First-principles data

| compound | space group | case | theory | ΔE vs. the undeformed cell [meV/atom] | mean biaxial stress (tension positive) [GPa] |
|---|---|---|---|---|---|
| NaAgSe | P4/nmm | ε_biax = -0.75% in the (001) plane | r²SCAN | 0.450 | -0.534 |
| HfMo3N4 | P2/m | ε_biax = -3% in the (001) plane | MACE-MPA-0 (machine-learned potential) | 38.53 | -20.94 |